{"formula": "orthorhombic Si2CN4", "sg": "Aea2, orthorhombic", "case": "interstitial Mo (Mo_{i})", "xc": "DD-RSH-CAM", "d_min(Mo–N), q = +3 [Å]": 2.13, "d_min(Mo–N), q = +2 [Å]": 2.20, "d_min(Mo–N), q = 0 [Å]": 2.00, "d_min(Mo–C), q = -1 [Å]": 2.10, "d_min(Mo–C), q = -2 [Å]": 2.03, "d_min(Mo–C), q = -4 [Å]": 2.04}